First-principles data

| compound | case | method | remark | segregation energy from a substitutional site in bulk Cu (negative if bound) (most stable site) [eV] |
|---|---|---|---|---|
| Zr at the Σ13 symmetric tilt grain boundary of fcc Cu with boundary plane (431) and tilt axis [-111] | solute coverage of one atom per 0.98 nm² | DFT-r2SCAN | this method missed its lab check | -1.41 |